DFT-PBEsol gives titanium(IV) oxide (space group P42/nmc) a calculated band gap of 2.40 eV. When TiO2 (anatase, I41/amd) is measured, the band gap is 3.18 eV. DFT-PBE predicts that Co2Ni3Si10 (space group C2/m) (+1% biaxial strain parallel to (001)) has a calculated band gap of 0.00 eV. DFT-PBE predicts that NbRh (space group Pmma) (-2% uniaxial strain along [010]) has a calculated band gap of 0.00 eV. As measured, unstrained NbRh (B19, Pmma) has a band gap of 0 eV (a metal, no gap). GW (G0W0 from PBE) gives NaCl-type strontium monoxide a calculated band gap of 4.91 eV. Measurements on it find a band gap of 5.7 eV. DFT-PBE gives Y2Sc2InN5 (space group I4/mmm) (+1% biaxial strain in the (001) plane, other dimensions held) a calculated band gap of 0.36 eV. HSE06@PBE predicts that AlBP2 (space group P3m1) has a calculated band gap of 1.31 eV. vdW-DF gives Nb8Ni2SnSi (space group P422) (+2.25% biaxial strain parallel to (110)) a calculated band gap of 0.00 eV. HSE06@PBE predicts that Ba2NF (space group P-3m1) (+4.5% biaxial strain in the (0001) plane) has a calculated band gap of 2.15 eV. DFT (LDA) predicts that Ru3Co (space group Pmm2) (keeping the Ru3Pt lattice) has a calculated band gap of 0.00 eV. DFT-PBE gives AgCu3O2 (space group R-3m) a calculated band gap of 0.71 eV. DFT (LDA) predicts that InBeP (space group P4/nmm) (keeping the LiBeP lattice) has a calculated band gap of 0.00 eV. PBE0 predicts that InGaAs2 (space group Aem2) (-0.5% uniaxial strain along [001]) has a calculated band gap of 1.47 eV. In the lab, Ga0.5In0.5As (alloy, F-43m) shows a band gap of 0.72 eV (polycrystal, 300 K, direct, n = 5e16 to 2.5e18 cm-3, photoconductivity). HSE06@PBE gives orthorhombic barium dichloride (+0.75% biaxial strain parallel to (100)) a calculated band gap of 6.37 eV. B3LYP gives Cd3ZnTe2Se2 (space group Cmm2) (uniaxially strained by +1.5% along [010]) a calculated band gap of 1.86 eV. PW91 gives w-boron nitride (space group P63mc) a calculated band gap of 5.22 eV. In experiments on BN (hexagonal, P63/mmc), the band gap is 5.9 eV (direct). r2SCAN+rVV10 gives Mg4H2O5 (space group P-3m1) (+1% uniaxial strain along [1-100]) a calculated band gap of 5.02 eV.